Within PET-MAD-S 1.6 (machine-learned potential), TiGe3C4 (space group P3m1) is found to have a Voigt–Reuss–Hill shear modulus of 108.3 GPa, a VRH Young's modulus of 266.2 GPa, an elastic tensor component C11 of 346.2 GPa, an elastic tensor component C12 of 91.69 GPa, an elastic tensor component C13 of 56.17 GPa and an elastic tensor component C33 of 370.5 GPa.

Within DFT (PBEsol), SrPdTe (space group F-43m) (remark: without LO-TO splitting) is found to have a highest optical phonon frequency at Γ of 148 cm^-1.

weberite-type La3TaO7 (uniaxial strain ∥ [010]: -2%) was studied in DFT (PBEsol), where its atomic volume equals 14.5 Å³ per atom.

Within r2SCAN meta-GGA, BiAuOSe (space group Cmme) (keeping the YAuOSe lattice) is found to have a minimum optical phonon frequency ω_min at the Γ point (imaginary modes negative) of 20.02 cm^-1.

ScPtNiCu (space group Pmmm) was studied in DFT (PBEsol), where its Poisson's ratio (Voigt–Reuss–Hill average) equals 0.316, its polycrystalline longitudinal sound velocity equals 4.963 km s⁻¹, its shear sound speed (polycrystalline) equals 2.573 km s⁻¹ and its Debye temperature derived from elastic moduli equals 358.5 K.

ScInAl2N4 (space group P-4m2) (at 7.5 GPa) was studied in r2SCAN meta-GGA, where its atomic volume equals 12.1 Å³ per atom.

HfZrZnIn (space group I4/mmm) was studied in DFT (PBEsol), where its atomic volume equals 19.3 Å³ per atom.

Ga3Al2N4Sb (space group R3m) was studied in SevenNet-l3i5 (machine-learned potential) (remark: without LO-TO splitting), where its highest optical phonon frequency at Γ equals 709 cm^-1.

Ta2Cu (space group I4/mmm) (keeping the Ta2Pt lattice) was studied in EAM (force field) (remark: doubtful: it relaxed to a cell whose proportions differ from the given one's by over 8%), where its minimum optical phonon frequency ω_min at the Γ point (imaginary modes negative) equals 58.55 cm^-1.

ordered In0.5Ga0.5P0.25Sb0.75 (space group Cm) was studied in r²SCAN+D3(BJ), where its ΔEf equals -0.24 eV/atom.

hexagonal indium mononitride (strained +1.5% in shear between [1-100] and [0001]) was studied in DFT (PBEsol), where its strain energy equals 0.505 meV per atom and its shearing stress (τ) equals 0.707 GPa.

Within r2SCAN meta-GGA, Ga4NP2As (space group Pmm2) is found to have a ΔEf of -0.35 eV/atom.

Within r2SCAN meta-GGA, hexagonal chromium disilicide (pressurized to 10 GPa) is found to have a ΔV/V of -4.071 %.

Within HSE06 hybrid DFT, ordered Cd0.8Zn0.2S0.2Te0.8 (space group R3m) (remark: without LO-TO splitting) is found to have a highest optical phonon frequency at Γ of 271 cm^-1.

Ag3VTe4 (space group P-43m) was studied in r2SCAN meta-GGA, where its atomic volume equals 32.8 Å³ per atom.

Within r2SCAN meta-GGA, CaAlNbIr2 (space group I-4m2) is found to have an atomic volume of 19.3 Å³ per atom.

YSc3Ge4 (space group Cm) was studied in SevenNet-0 (machine-learned potential), where its atomic volume equals 20.3 Å³ per atom.

Within rVV10, Hf2AsTe2 (space group C2/m) is found to have a DOS near EF (about ±0.4 eV) of 0.343 states/eV per atom and a highest Gamma-point phonon wavenumber of the calculated cell of 218.4 cm^-1.

Within HSE06 hybrid DFT, MnNiCu (space group I4mm) is found to have an atomic volume of 12.9 Å³ per atom.

Within DFT (PBEsol), CuAgZnSnS4 (space group I-4) is found to have an atomic volume of 20.8 Å³ per atom.

Cs2PtCl2Br2 (space group Pmm2) (under biaxial strain of -2% in the (001) plane) was studied in HSE06 hybrid DFT (remark: without LO-TO splitting), where its highest optical phonon frequency at Γ equals 309 cm^-1.

Be3Zn2S3Se2 (space group R3m) was studied in r2SCAN meta-GGA, where its atomic volume equals 17.7 Å³ per atom.

Sr3Bi2Se6 (space group R-3m) (uniaxial strain ∥ [1-100]: -1.5%) was studied in MACE-MPA-0+D3(BJ) (machine-learned potential) (remark: without LO-TO splitting), where its highest optical phonon frequency at Γ equals 198 cm^-1.

Within SevenNet-l3i5 (machine-learned potential), LuLi5F8 (space group I-4m2) is found to have a minimum optical phonon frequency ω_min at the Γ point (imaginary modes negative) of 80.50 cm^-1.

Within DFT (PBEsol), Ca2PdO4 (space group Cmmm) is found to have an electron effective mass m* of 1.32 m₀.

Rb2InGaH4 (space group Amm2) was studied in r²SCAN+D4 (remark: doubtful), where its one-third of the trace of the high-frequency dielectric tensor equals 5.437 and its directionally averaged long-wavelength refractive index equals 2.332.

Within r²SCAN+rVV10, iron metagermanate (space group Pmma) is found to have a minimum optical phonon frequency ω_min at the Γ point (imaginary modes negative) of -32.32 cm^-1.

Within r2SCAN meta-GGA, CaLaCdCu (space group F-43m) (remark: without LO-TO splitting) is found to have a highest optical phonon frequency at Γ of 168 cm^-1.

Cu2NiSiO4 (space group P2/m) was studied in PBEsol+U, where its largest atomic spin magnetic moment equals 1.758 μ_B.

Within HSE06 hybrid DFT, Pb2Be4S3Se3 (space group P3m1) is found to have an atomic volume of 21.1 Å³ per atom.

BiAlO2S (space group P4mm) was studied in BLYP (remark: without LO-TO splitting), where its highest optical phonon frequency at Γ equals 526 cm^-1.

AgBS2 (space group C2/c) was studied in r²SCAN+rVV10, where its directionally averaged hole effective mass (harmonic mean) equals 0.790 m₀.